Relaxed structures from a DFT study of Ba on Ge's site in GeSi3 (P-4m2)

They can include metastable forms and reference structures, such as a clean host or a free molecule. Learned potentials proposed many of the starting structures, and made any amorphous part.

A periodic cell (BaGe11Si36, charge -1, atomic moments summing to 0.4 μB), relaxed in r2SCAN with forces of up to 0.14 eV/Å left:
48
Lattice="-3.8855 -7.7711 -5.4926 3.8855 -7.7711 5.4926 -7.7711 3.8855 5.4926" pbc="T T T"
Si -5.75 -5.815 -2.779
Si -1.952 -11.659 -1.484
Si -5.788 -7.755 -1.434
Si -1.887 -7.763 -1.443
Si -5.802 -3.874 -1.44
Si -1.927 -3.891 -1.433
Ge -7.759 -3.868 -0.064
Ge -7.739 -7.769 -0.033
Ge -3.827 -7.779 -0.042
Ge -3.857 -3.905 -0.027
Ba -0.781 -0.643 0.079
Si 0.023 -9.748 1.34
Si -7.736 -5.808 1.341
Si 0.051 -5.814 1.323
Si 0.116 -13.504 1.418
Si -3.847 -9.722 1.352
Si -3.844 -5.846 1.368
Si -3.877 -1.963 1.373
Si -7.728 -1.935 1.356
Si 0.027 -2.999 2.12
Si -5.77 -9.704 2.706
Si -1.908 -9.731 2.701
Si -9.637 -5.802 2.725
Si -5.798 -5.808 2.704
Si -1.882 -5.842 2.699
Si -9.628 -1.935 2.745
Si -5.8 -1.92 2.715
Si -1.995 -1.988 2.824
Si 0.926 -7.777 3.281
Si -5.837 -7.755 4.035
Si -1.992 -7.783 4.025
Si -5.792 -3.871 4.042
Si -5.764 0.052 4.006
Si -5.858 -11.592 4.084
Si -1.931 -3.946 4.098
Ge -7.785 -7.819 5.416
Ge -7.727 -0.016 5.375
Ge -3.918 -7.763 5.455
Ge -0.113 -7.777 5.48
Ge -7.716 -3.905 5.455
Ge -3.878 -3.917 5.492
Ge 0.034 -3.902 5.463
Si -3.83 -1.952 6.85
Si -3.85 -5.847 6.886
Si 0.055 -5.821 6.87
Si -5.785 -1.895 8.138
Si -5.824 -5.917 8.153
Si -1.875 -5.756 8.208

A periodic cell (BaGe23Si72, charge -1, atomic moments summing to 0.4 μB), relaxed in r2SCAN:
96
Lattice="7.7711 0 -10.9852 3.8855 11.6566 -5.4926 7.7711 3.8855 10.9852" pbc="T T T"
Si 9.722 11.69 -12.405
Si 13.577 11.693 -12.416
Si 9.682 7.72 -12.335
Ge 7.783 3.876 -10.953
Ge 11.661 7.772 -10.978
Ge 11.655 11.656 -10.993
Ge 7.745 7.748 -10.949
Si 7.826 1.901 -9.629
Si 7.761 5.817 -9.565
Si 11.658 5.833 -9.575
Si 7.767 9.714 -9.603
Si 11.653 9.722 -9.58
Si 15.51 13.594 -9.63
Si 5.91 1.982 -8.262
Si 9.7 9.734 -8.256
Si 9.698 1.986 -8.249
Si 5.824 5.824 -8.23
Si 9.709 5.838 -8.239
Si 13.603 9.715 -8.249
Si 5.865 9.789 -8.238
Si 5.813 3.89 -6.885
Si 9.728 3.905 -6.893
Si 5.852 7.809 -6.939
Si 9.695 7.798 -6.923
Si 13.596 7.781 -6.905
Si 5.748 11.694 -6.856
Si 9.71 11.673 -6.897
Si 13.59 11.662 -6.908
Ge 7.774 3.895 -5.502
Ge 11.664 3.913 -5.498
Ge 7.766 7.778 -5.501
Ge 11.633 7.794 -5.535
Ge 15.529 11.645 -5.498
Ge 7.741 11.68 -5.538
Ge 11.654 11.66 -5.5
Ba 18.651 14.822 -5.474
Si 3.887 1.931 -4.1
Si 7.766 1.952 -4.098
Si 3.886 5.781 -4.08
Si 7.773 5.839 -4.093
Si 11.67 5.869 -4.099
Si 7.79 9.744 -4.128
Si 11.66 9.718 -4.102
Si 15.547 9.708 -4.087
Si 11.648 13.602 -4.092
Si 15.526 13.586 -4.086
Si 3.909 8.774 -3.427
Si 9.706 1.943 -2.757
Si 5.826 1.95 -2.756
Si 9.716 5.843 -2.758
Si 13.632 5.915 -2.782
Si 9.719 9.719 -2.76
Si 13.597 9.717 -2.752
Si 1.972 1.916 -2.744
Si 1.946 5.815 -2.746
Si 5.834 5.837 -2.747
Si 5.899 9.737 -2.729
Si 13.585 13.604 -2.741
Si 17.413 13.552 -2.652
Si 12.65 3.921 -2.109
Si 1.924 3.876 -1.411
Si 5.793 3.898 -1.411
Si 9.637 3.897 -1.419
Si 5.845 7.783 -1.393
Si 9.705 7.781 -1.409
Si 13.619 7.8 -1.375
Si 9.704 11.663 -1.413
Si 13.596 11.66 -1.404
Ge 3.86 3.891 -0.005
Ge 7.716 3.886 0
Ge 11.529 3.904 0.024
Ge 7.781 7.752 0.023
Ge 11.651 7.778 -0.011
Ge 7.741 11.646 -0.043
Ge 11.647 11.665 -0.007
Ge 15.55 15.535 -0.018
Si 3.876 1.946 1.399
Si 7.781 5.821 1.419
Si 11.693 5.858 1.425
Si 7.767 9.723 1.391
Si 11.663 9.726 1.398
Si 11.688 13.61 1.404
Si 5.82 1.943 2.736
Si 5.834 5.832 2.745
Si 9.73 5.822 2.745
Si 9.713 9.707 2.724
Si 9.684 13.531 2.652
Si 5.827 3.891 4.078
Si 9.717 3.893 4.093
Si 9.716 7.774 4.084
Si 9.693 11.643 4.074
Ge 11.67 11.544 5.432
Ge 7.763 3.891 5.488
Ge 11.653 7.741 5.493
Ge 7.77 7.77 5.48
Si 7.809 5.838 6.891

A periodic cell (BaGe11Si36, charge +1, atomic moments summing to 0.4 μB), relaxed in r2SCAN with forces of up to 0.20 eV/Å left:
48
Lattice="-3.8855 -7.7711 -5.4926 3.8855 -7.7711 5.4926 -7.7711 3.8855 5.4926" pbc="T T T"
Si -1.926 -9.68 -2.673
Si -5.832 -5.784 -2.664
Si -1.904 -5.767 -2.677
Si -1.948 -11.678 -1.413
Si -1.916 -7.717 -1.383
Si -1.976 -3.792 -1.37
Si -5.84 -7.72 -1.334
Si -5.818 -3.828 -1.333
Ge -0.025 -11.791 0.013
Ge -3.868 -11.617 -0.006
Ge -7.787 -7.69 0.024
Ge -3.852 -7.683 -0.002
Ge -0.028 -3.594 -0.009
Ge -7.754 -3.831 0.105
Ge -3.881 -3.82 0.066
Si -0.062 -5.654 1.318
Si -3.83 -9.65 1.358
Si -0.039 -9.661 1.399
Si -3.886 -5.781 1.437
Si -7.781 -1.847 1.43
Si -7.794 -5.797 1.456
Si -3.874 -1.877 1.452
Si 0.011 -13.655 1.582
Si -0.013 -1.711 1.59
Si -5.784 -9.58 2.647
Si -1.947 -9.687 2.783
Si -5.841 -5.791 2.774
Si -1.931 -5.78 2.76
Si -5.84 -1.864 2.764
Si -1.968 -1.889 2.835
Si 0.82 -7.774 3.191
Si -4.929 -11.606 3.471
Si -5.839 -7.743 4.12
Si -1.881 -7.733 4.096
Si -1.931 -3.862 4.115
Si -5.833 -3.826 4.071
Si -5.838 0.09 4.107
Ge 0.094 -7.772 5.487
Ge -3.859 -7.748 5.453
Ge -7.756 -3.792 5.477
Ge -3.889 -3.846 5.471
Si -3.872 -5.805 6.835
Si 0.1 -5.801 6.843
Si -3.903 -1.897 6.852
Si -5.853 -5.908 8.102
Si -1.859 -5.867 8.105
Si -5.91 -1.812 8.084
Ba -4.017 -3.865 9.859

A periodic cell (BaGe11Si36, charge +2), relaxed in HSE06 with forces of up to 0.10 eV/Å left:
48
Lattice="-3.8855 -7.7711 -5.4926 3.8855 -7.7711 5.4926 -7.7711 3.8855 5.4926" pbc="T T T"
Si -1.976 -5.821 -2.773
Si -1.902 -9.756 -2.666
Si -5.925 -5.83 -2.716
Si -2.005 -11.713 -1.395
Si -5.842 -7.754 -1.376
Si -1.958 -7.753 -1.427
Si -5.75 -3.85 -1.432
Si -1.992 -3.837 -1.406
Ge -0.047 -11.656 -0.054
Ge -3.876 -7.722 -0.035
Ge -7.653 -3.865 -0.038
Ge -3.874 -3.87 0.019
Ge -0.049 -3.948 -0.031
Ba -10.827 -4.495 0.113
Si -0.007 -9.717 1.412
Si -3.892 -9.649 1.354
Si -0.038 -5.878 1.405
Si -7.802 -5.842 1.36
Si -3.917 -5.811 1.389
Si -7.824 -1.895 1.357
Si -3.945 -1.899 1.353
Si -0.114 -13.346 1.542
Si -0.093 -2.736 2.02
Si -5.866 -9.598 2.647
Si -1.961 -9.685 2.72
Si 1.886 -5.861 2.742
Si -5.868 -5.793 2.723
Si -1.983 -5.812 2.736
Si -5.882 -1.932 2.715
Si 1.911 -9.659 2.776
Si -2.104 -1.923 2.814
Si -5.026 -11.627 3.383
Si -5.864 -7.731 4.074
Si -1.972 -7.744 4.072
Si -5.86 -3.863 4.066
Si -2.026 -3.892 4.109
Si -5.849 -0.002 4.093
Si 2.002 -7.702 4.164
Ge 0.003 -7.758 5.42
Ge -3.924 -7.748 5.455
Ge -7.785 -3.916 5.471
Ge -3.952 -3.896 5.509
Ge -0.063 -3.853 5.493
Ge -3.91 -0.02 5.488
Si -3.971 -5.83 6.881
Si -0.04 -5.819 6.859
Si -3.962 -1.956 6.879
Si -1.996 -5.9 8.149

A periodic cell (BaGe11Si36, charge +1, net moment 1 μB), relaxed in HSE06:
48
Lattice="-3.8855 -7.7711 -5.4926 3.8855 -7.7711 5.4926 -7.7711 3.8855 5.4926" pbc="T T T"
Si -5.874 -5.788 -2.67
Si -1.946 -11.673 -1.379
Si -5.758 -7.777 -1.411
Si -1.883 -7.76 -1.379
Si -5.858 -3.844 -1.356
Si -1.888 -3.851 -1.336
Ge -3.877 -11.656 0.002
Ge -7.714 -7.782 -0.026
Ge -3.821 -7.775 -0.006
Ge -7.832 -3.879 -0.006
Ge -3.869 -3.894 -0.011
Si 0.047 -9.833 1.329
Si -3.825 -9.716 1.373
Si -7.714 -5.838 1.364
Si -3.843 -5.831 1.38
Si -7.743 -1.945 1.384
Si -3.841 -1.947 1.353
Si 0.082 -6.004 1.51
Si 0.105 -2.358 1.678
Si 0.065 -12.837 1.96
Si -5.736 -9.776 2.72
Si -1.888 -9.742 2.707
Si -5.785 -5.848 2.717
Si -5.785 -1.94 2.709
Si -9.579 -5.837 2.808
Si -1.924 -5.846 2.751
Si -1.932 -1.972 2.769
Si -9.575 -1.908 2.842
Si 1.074 -7.732 3.311
Si -5.783 -7.817 4.012
Si -2.041 -7.802 4.05
Si -5.78 -3.894 4.034
Si -5.891 -11.674 4.087
Si -1.932 -3.919 4.102
Si -5.755 -0.014 4.052
Ge -7.729 -7.873 5.371
Ge -0.119 -7.769 5.431
Ge -3.925 -7.792 5.485
Ge -7.688 -3.953 5.467
Ge -3.879 -3.911 5.481
Ge -7.686 0.011 5.466
Ba 3.095 -7.511 5.703
Si -3.768 -1.955 6.842
Si -3.829 -5.855 6.866
Si 0.007 -5.841 6.864
Si -5.788 -5.899 8.147
Si -1.907 -5.817 8.243
Si -5.68 -1.853 8.181

A periodic cell (BaGe11Si36), relaxed in HSE06:
48
Lattice="-3.8855 -7.7711 -5.4926 3.8855 -7.7711 5.4926 -7.7711 3.8855 5.4926" pbc="T T T"
Si -5.857 -5.767 -2.748
Si -2.01 -5.706 -2.721
Si -1.894 -9.679 -2.635
Si -1.972 -11.672 -1.38
Si -5.849 -7.694 -1.399
Si -1.951 -7.663 -1.419
Si -5.825 -3.826 -1.422
Si -1.978 -3.782 -1.387
Ge -0.025 -7.793 -0.008
Ge -3.885 -7.735 -0.035
Ba -10.888 -4.616 -0.018
Ge -3.899 -3.871 0.009
Ge -0.052 -3.946 0.017
Ge -7.702 -3.808 0.03
Ge -0.062 -11.723 0.053
Si -3.943 -1.906 1.343
Si -0.048 -13.652 1.439
Si -3.92 -9.666 1.386
Si -0.034 -9.739 1.362
Si -0.054 -5.874 1.4
Si -7.805 -5.806 1.386
Si -3.931 -5.816 1.389
Si -7.853 -1.86 1.417
Si -0.058 -2.721 2.086
Si -1.969 -9.658 2.728
Si -5.889 -9.573 2.689
Si 1.865 -9.621 2.747
Si -1.996 -5.796 2.741
Si 1.865 -5.813 2.743
Si -5.875 -1.892 2.727
Si -5.871 -5.783 2.755
Si -2.09 -1.886 2.811
Si -4.953 -11.582 3.381
Si -5.905 -7.714 4.124
Si -1.971 -7.736 4.075
Si 2.013 -7.706 4.083
Si -2.015 -3.861 4.109
Si -5.861 -3.833 4.077
Si -5.852 0.037 4.101
Ge 0.03 -7.772 5.39
Ge -3.918 -7.73 5.473
Ge -3.945 -3.874 5.522
Ge -0.051 -3.871 5.504
Ge -3.906 0.021 5.492
Si 0.021 -5.871 6.825
Si -3.963 -5.814 6.899
Si -3.97 -1.918 6.887
Si -1.927 -5.87 8.119

A periodic cell (BaGe11Si36, charge -1, net moment 1 μB), relaxed in HSE06 with forces of up to 0.14 eV/Å left:
48
Lattice="-3.8855 -7.7711 -5.4926 3.8855 -7.7711 5.4926 -7.7711 3.8855 5.4926" pbc="T T T"
Si -5.866 -5.749 -2.744
Si -2.019 -5.705 -2.726
Si -1.908 -9.69 -2.632
Si -1.977 -11.668 -1.376
Si -5.845 -7.679 -1.404
Si -1.95 -7.667 -1.43
Si -5.855 -3.823 -1.404
Si -1.977 -3.78 -1.402
Ge -0.03 -7.793 -0.005
Ge -7.786 -7.74 0.006
Ge -3.88 -7.725 -0.032
Ba -10.927 -4.61 0.01
Ge -3.902 -3.854 -0.001
Ge -0.043 -3.926 -0.026
Ge -0.069 -11.738 0.058
Ge -7.722 -3.813 0.069
Si -3.93 -1.89 1.344
Si -0.058 -13.66 1.434
Si -3.935 -9.66 1.391
Si -0.051 -9.749 1.352
Si -7.801 -5.804 1.417
Si -3.919 -5.802 1.386
Si -0.051 -5.844 1.373
Si -7.85 -1.859 1.431
Si -0.057 -2.852 2.13
Si -1.981 -9.66 2.73
Si -5.894 -9.601 2.712
Si 1.849 -9.624 2.737
Si -1.981 -5.787 2.74
Si 1.857 -5.807 2.738
Si -5.862 -1.899 2.726
Si -5.856 -5.793 2.764
Si -2.063 -1.861 2.785
Si -4.878 -11.597 3.369
Si -5.907 -7.73 4.129
Si -1.967 -7.731 4.07
Si 2.02 -7.711 4.068
Si -5.86 -3.839 4.082
Si -2.007 -3.835 4.087
Si -5.837 0.035 4.081
Ge 0.039 -7.761 5.381
Ge -3.918 -7.736 5.469
Ge -3.935 -3.877 5.522
Ge -0.058 -3.855 5.503
Si 0.007 -5.855 6.825
Si -3.968 -5.82 6.902
Si -3.97 -1.915 6.893
Si -1.935 -5.867 8.125

A periodic cell (BaGe11Si36, charge -2), relaxed in HSE06 with forces of up to 0.11 eV/Å left:
48
Lattice="-3.8855 -7.7711 -5.4926 3.8855 -7.7711 5.4926 -7.7711 3.8855 5.4926" pbc="T T T"
Ba -3.848 -7.774 -4.498
Si -5.897 -5.814 -2.711
Si -2.021 -11.717 -1.501
Si -1.992 -3.815 -1.473
Si -5.842 -7.778 -1.41
Si -1.904 -7.744 -1.445
Si -5.828 -3.865 -1.416
Ge -3.856 -7.77 -0.052
Ge -7.82 -3.858 -0.093
Ge -3.882 -3.894 -0.013
Si 0.002 -9.796 1.229
Si 0.002 -5.741 1.241
Si -3.861 -9.714 1.339
Si -7.762 -5.802 1.324
Si -7.761 -1.93 1.321
Si -3.869 -1.911 1.321
Si -3.865 -5.838 1.377
Si 0.032 -12.557 2.119
Si 0.057 -2.983 2.139
Si -5.803 -9.733 2.657
Si -1.896 -9.743 2.662
Si 1.871 -9.688 2.655
Si 1.876 -5.884 2.668
Si -5.829 -5.831 2.693
Si -1.892 -5.837 2.679
Si -5.809 -1.92 2.676
Si -9.599 -5.834 2.798
Si -2.005 -1.986 2.79
Si -9.6 -1.887 2.776
Si -5.917 -11.642 3.998
Si -5.853 -7.801 4.005
Si -1.939 -7.794 4.008
Si 2.081 -7.794 4.002
Si -5.819 -3.875 4.017
Si -5.832 0.046 3.999
Si -1.981 -3.935 4.083
Ge 0.069 -7.787 5.323
Ge -7.825 -7.903 5.36
Ge -3.905 -7.761 5.409
Ge -7.742 -3.878 5.441
Ge -7.797 0.152 5.377
Ge -3.919 -3.923 5.49
Ge -0.016 -3.904 5.464
Ge -3.928 -0.014 5.463
Si 0.012 -5.884 6.799
Si -3.918 -5.865 6.872
Si -3.915 -1.959 6.866
Si -1.909 -5.791 8.153

A periodic cell (BaGe11Si36, net moment 2 μB), relaxed in HSE06 with forces of up to 0.11 eV/Å left:
48
Lattice="-3.8855 -7.7711 -5.4926 3.8855 -7.7711 5.4926 -7.7711 3.8855 5.4926" pbc="T T T"
Si -1.905 -9.724 -2.651
Si -5.92 -5.781 -2.715
Si -1.971 -5.767 -2.739
Si -2.005 -11.685 -1.391
Si -5.851 -7.719 -1.394
Si -1.956 -7.719 -1.43
Si -5.806 -3.831 -1.406
Si -1.984 -3.811 -1.406
Ge -0.064 -11.671 -0.011
Ge -0.023 -7.787 -0.016
Ge -3.883 -7.72 -0.035
Ge -3.886 -3.858 0.017
Ge -0.039 -3.923 -0.044
Ge -7.689 -3.837 0.035
Ba -10.893 -4.519 0.114
Si -3.922 -9.65 1.374
Si -0.044 -9.722 1.378
Si -7.798 -5.818 1.4
Si -3.917 -5.806 1.388
Si -0.047 -5.844 1.374
Si -7.818 -1.873 1.395
Si -3.929 -1.886 1.352
Si -0.084 -13.437 1.522
Si -0.066 -2.864 2.104
Si -1.984 -9.67 2.73
Si 1.871 -9.65 2.748
Si -5.881 -9.594 2.689
Si -5.858 -5.785 2.749
Si -1.98 -5.788 2.734
Si 1.865 -5.825 2.73
Si -5.86 -1.906 2.728
Si -2.068 -1.894 2.793
Si -4.94 -11.595 3.393
Si -5.88 -7.724 4.103
Si -1.971 -7.73 4.062
Si 1.993 -7.714 4.09
Si -2.014 -3.856 4.1
Si -5.854 -3.845 4.08
Si -5.839 0.035 4.074
Ge 0.016 -7.757 5.395
Ge -3.916 -7.735 5.465
Ge -3.938 -3.88 5.521
Ge -0.066 -3.847 5.503
Ge -3.91 0.017 5.495
Si -0.025 -5.838 6.829
Si -3.968 -5.819 6.896
Si -3.963 -1.924 6.889
Si -1.959 -5.861 8.138

A periodic cell (BaGe11Si36), relaxed in HSE06 with forces of up to 0.17 eV/Å left:
48
Lattice="-3.8855 -7.7711 -5.4926 3.8855 -7.7711 5.4926 -7.7711 3.8855 5.4926" pbc="T T T"
Si -5.878 -5.757 -2.748
Si -2.001 -5.698 -2.706
Si -1.896 -9.686 -2.623
Si -1.968 -11.683 -1.374
Si -5.852 -7.689 -1.406
Si -1.952 -7.661 -1.416
Si -5.85 -3.812 -1.425
Si -1.985 -3.773 -1.39
Ge -0.054 -11.729 0.041
Ge -0.021 -7.783 -0.009
Ge -3.89 -7.732 -0.041
Ba -10.905 -4.571 0.05
Ge -3.912 -3.875 -0.004
Ge -0.058 -3.933 0.008
Ge -7.702 -3.807 0.049
Si -0.027 -9.74 1.344
Si -3.945 -1.914 1.335
Si -3.915 -9.665 1.371
Si -0.055 -5.857 1.395
Si -7.805 -5.815 1.396
Si -3.93 -5.815 1.386
Si -7.856 -1.858 1.422
Si -0.05 -13.622 1.477
Si -0.052 -2.76 2.105
Si -1.964 -9.654 2.71
Si -5.878 -9.583 2.677
Si 1.863 -9.624 2.735
Si -1.995 -5.798 2.736
Si 1.868 -5.818 2.746
Si -5.872 -1.891 2.726
Si -5.867 -5.789 2.754
Si -2.084 -1.88 2.8
Si -4.962 -11.595 3.402
Si -5.892 -7.725 4.115
Si -1.959 -7.74 4.065
Si 2.029 -7.718 4.075
Si -2.016 -3.855 4.096
Si -5.859 -3.834 4.07
Si -5.854 0.034 4.105
Ge 0.039 -7.776 5.39
Ge -3.906 -7.733 5.469
Ge -3.943 -3.878 5.516
Ge -0.052 -3.877 5.501
Ge -3.905 0.016 5.494
Si 0.01 -5.873 6.824
Si -3.962 -5.818 6.893
Si -3.968 -1.925 6.885
Si -1.938 -5.869 8.133

A periodic cell (BaGe11Si36, charge +2), relaxed in DD-RSH-CAM:
48
Lattice="-3.8855 -7.7711 -5.4926 3.8855 -7.7711 5.4926 -7.7711 3.8855 5.4926" pbc="T T T"
Si -1.981 -5.819 -2.776
Si -1.902 -9.755 -2.665
Si -5.925 -5.833 -2.72
Si -2.007 -11.714 -1.399
Si -5.841 -7.753 -1.379
Si -1.956 -7.749 -1.434
Si -5.75 -3.852 -1.44
Si -1.992 -3.836 -1.413
Ge -0.049 -11.663 -0.054
Ge -3.873 -7.72 -0.036
Ge -7.652 -3.863 -0.035
Ge -3.874 -3.87 0.019
Ge -0.051 -3.946 -0.033
Ba -10.823 -4.498 0.116
Si -0.006 -9.721 1.415
Si -3.894 -9.647 1.36
Si -0.037 -5.878 1.41
Si -7.804 -5.84 1.365
Si -3.918 -5.811 1.396
Si -7.827 -1.892 1.364
Si -3.946 -1.897 1.356
Si -0.115 -13.367 1.535
Si -0.095 -2.737 2.027
Si -5.87 -9.598 2.649
Si -1.961 -9.686 2.718
Si 1.886 -5.865 2.747
Si -5.87 -5.792 2.723
Si -1.982 -5.812 2.736
Si -5.883 -1.931 2.714
Si 1.91 -9.654 2.779
Si -2.105 -1.919 2.812
Si -5.023 -11.625 3.379
Si -5.866 -7.729 4.07
Si -1.969 -7.745 4.067
Si -5.859 -3.861 4.06
Si -2.027 -3.89 4.103
Si -5.85 0 4.089
Si 2.024 -7.703 4.17
Ge 0.012 -7.756 5.415
Ge -3.923 -7.748 5.452
Ge -7.783 -3.917 5.471
Ge -3.953 -3.896 5.509
Ge -0.065 -3.852 5.494
Ge -3.91 -0.02 5.489
Si -3.974 -5.831 6.887
Si -0.043 -5.818 6.864
Si -3.964 -1.957 6.886
Si -2 -5.898 8.152

A periodic cell (BaGe11Si36, charge +1, net moment 1 μB), relaxed in DD-RSH-CAM with forces of up to 0.13 eV/Å left:
48
Lattice="-3.8855 -7.7711 -5.4926 3.8855 -7.7711 5.4926 -7.7711 3.8855 5.4926" pbc="T T T"
Si -5.87 -5.767 -2.674
Si -1.972 -11.663 -1.403
Si -5.738 -7.765 -1.425
Si -1.876 -7.76 -1.392
Si -5.873 -3.844 -1.336
Si -1.867 -3.845 -1.317
Ge -3.885 -11.655 0.015
Ge -7.699 -7.78 -0.038
Ge -3.808 -7.771 -0.009
Ge -7.855 -3.885 0.004
Ge -3.865 -3.89 -0.013
Si 0.052 -9.92 1.38
Si -3.823 -9.707 1.384
Si -7.715 -5.845 1.371
Si -3.831 -5.828 1.38
Si -3.844 -1.954 1.368
Si -7.753 -1.949 1.395
Si 0.082 -6.028 1.515
Si 0.109 -2.317 1.616
Si 0.056 -12.76 1.951
Si -5.739 -9.789 2.72
Si -1.893 -9.748 2.729
Si -5.776 -5.847 2.704
Si -1.914 -1.952 2.75
Si -5.793 -1.948 2.713
Si -9.594 -5.83 2.789
Si -1.918 -5.834 2.757
Si -9.593 -1.889 2.838
Si 1.051 -7.741 3.304
Si -5.76 -7.816 3.988
Si -2.034 -7.794 4.048
Si -5.784 -3.905 4.032
Si -5.75 -0.023 4.048
Si -5.92 -11.677 4.104
Si -1.925 -3.897 4.09
Ge -7.729 -7.906 5.306
Ge -0.119 -7.773 5.45
Ge -3.92 -7.796 5.488
Ge -7.686 -4.002 5.481
Ge -3.874 -3.909 5.474
Ge -7.665 -0.055 5.486
Ba 3.067 -7.44 5.694
Si -3.767 -1.954 6.842
Si -3.826 -5.854 6.868
Si -0.002 -5.842 6.883
Si -5.765 -5.897 8.173
Si -5.677 -1.861 8.183
Si -1.917 -5.814 8.256

A periodic cell (BaGe11Si36, charge -1, net moment 1 μB), relaxed in DD-RSH-CAM with forces of up to 0.14 eV/Å left:
48
Lattice="-3.8855 -7.7711 -5.4926 3.8855 -7.7711 5.4926 -7.7711 3.8855 5.4926" pbc="T T T"
Si -5.87 -5.749 -2.745
Si -2.026 -5.705 -2.731
Si -1.911 -9.687 -2.633
Si -1.979 -11.666 -1.379
Si -5.846 -7.678 -1.409
Si -1.95 -7.664 -1.437
Si -5.857 -3.822 -1.41
Si -1.98 -3.778 -1.411
Ge -0.028 -7.794 -0.005
Ge -7.787 -7.74 0.008
Ge -3.879 -7.725 -0.033
Ba -10.916 -4.619 0.011
Ge -3.904 -3.856 0
Ge -0.046 -3.926 -0.03
Ge -0.07 -11.743 0.059
Ge -7.722 -3.812 0.074
Si -3.93 -1.89 1.348
Si -0.064 -13.673 1.43
Si -0.048 -9.751 1.357
Si -3.938 -9.659 1.396
Si -7.802 -5.803 1.424
Si -3.92 -5.804 1.392
Si -0.051 -5.844 1.378
Si -7.854 -1.857 1.439
Si -0.058 -2.856 2.134
Si -1.981 -9.659 2.729
Si -5.897 -9.604 2.717
Si 1.851 -9.616 2.742
Si -1.981 -5.786 2.741
Si 1.857 -5.806 2.742
Si -5.862 -1.897 2.725
Si -5.856 -5.793 2.766
Si -2.061 -1.856 2.78
Si -4.874 -11.598 3.366
Si -5.907 -7.73 4.125
Si -1.964 -7.731 4.064
Si 2.039 -7.706 4.074
Si -5.858 -3.838 4.075
Si -2.008 -3.831 4.08
Si -5.838 0.037 4.076
Ge 0.047 -7.764 5.378
Ge -3.916 -7.737 5.469
Ge -3.936 -3.877 5.523
Ge -0.061 -3.854 5.504
Si 0.006 -5.857 6.827
Si -3.97 -5.821 6.908
Si -3.972 -1.915 6.899
Si -1.936 -5.867 8.124

A periodic cell (BaGe11Si36, charge -2), relaxed in DD-RSH-CAM:
48
Lattice="-3.8855 -7.7711 -5.4926 3.8855 -7.7711 5.4926 -7.7711 3.8855 5.4926" pbc="T T T"
Ba -3.848 -7.778 -4.482
Si -5.898 -5.813 -2.706
Si -2.017 -11.719 -1.501
Si -1.908 -7.744 -1.453
Si -1.991 -3.813 -1.472
Si -5.841 -7.783 -1.418
Si -5.833 -3.859 -1.42
Ge -3.858 -7.773 -0.052
Ge -7.83 -3.861 -0.099
Ge -3.886 -3.894 -0.01
Si 0 -9.793 1.236
Si 0.001 -5.742 1.248
Si -3.866 -9.716 1.343
Si -7.761 -5.8 1.328
Si -7.762 -1.935 1.323
Si -3.868 -1.911 1.328
Si -3.873 -5.84 1.378
Si 0.029 -12.552 2.126
Si 0.058 -2.989 2.147
Si -5.805 -9.731 2.661
Si -1.902 -9.741 2.661
Si 1.877 -9.69 2.652
Si 1.884 -5.88 2.664
Si -5.831 -5.827 2.696
Si -1.9 -5.837 2.673
Si -5.812 -1.918 2.672
Si -9.596 -5.837 2.799
Si -2.005 -1.994 2.792
Si -9.601 -1.884 2.775
Si -5.933 -11.644 3.994
Si -5.847 -7.798 4
Si -1.929 -7.79 4
Si 2.085 -7.793 3.995
Si -5.82 -3.87 4.011
Si -5.831 0.044 3.994
Si -1.979 -3.943 4.084
Ge 0.073 -7.785 5.328
Ge -7.818 -7.907 5.36
Ge -3.896 -7.767 5.407
Ge -7.745 -3.877 5.438
Ge -7.795 0.157 5.377
Ge -3.92 -3.922 5.488
Ge -0.012 -3.903 5.465
Ge -3.926 -0.008 5.46
Si 0.013 -5.88 6.806
Si -3.912 -5.869 6.87
Si -3.909 -1.954 6.863
Si -1.909 -5.795 8.154

A periodic cell (BaGe11Si36, net moment 2 μB), relaxed in DD-RSH-CAM:
48
Lattice="-3.8855 -7.7711 -5.4926 3.8855 -7.7711 5.4926 -7.7711 3.8855 5.4926" pbc="T T T"
Si -1.905 -9.722 -2.65
Si -5.918 -5.782 -2.719
Si -1.981 -5.766 -2.744
Si -2.006 -11.684 -1.393
Si -5.849 -7.717 -1.399
Si -1.955 -7.714 -1.437
Si -5.808 -3.833 -1.412
Si -1.986 -3.811 -1.413
Ge -0.065 -11.679 -0.008
Ge -0.022 -7.787 -0.016
Ge -3.88 -7.719 -0.035
Ge -3.888 -3.859 0.017
Ge -0.039 -3.919 -0.047
Ge -7.689 -3.834 0.04
Ba -10.885 -4.527 0.115
Si -0.042 -9.724 1.382
Si -3.925 -9.648 1.38
Si -7.799 -5.816 1.406
Si -3.917 -5.806 1.395
Si -0.046 -5.842 1.379
Si -7.823 -1.87 1.404
Si -3.93 -1.884 1.356
Si -0.089 -13.464 1.51
Si -0.066 -2.865 2.109
Si -1.983 -9.671 2.729
Si -5.884 -9.595 2.693
Si -1.979 -5.788 2.735
Si 1.865 -5.825 2.734
Si -5.861 -1.904 2.727
Si 1.872 -9.647 2.751
Si -5.858 -5.785 2.75
Si -2.067 -1.889 2.789
Si -4.936 -11.595 3.39
Si -5.882 -7.723 4.1
Si -1.968 -7.73 4.057
Si 2.01 -7.712 4.094
Si -2.016 -3.853 4.093
Si -5.854 -3.843 4.073
Si -5.838 0.037 4.069
Ge 0.023 -7.757 5.392
Ge -3.916 -7.736 5.464
Ge -3.939 -3.879 5.521
Ge -0.068 -3.845 5.504
Ge -3.909 0.018 5.496
Si -0.026 -5.838 6.833
Si -3.97 -5.82 6.901
Si -3.965 -1.924 6.895
Si -1.962 -5.859 8.139
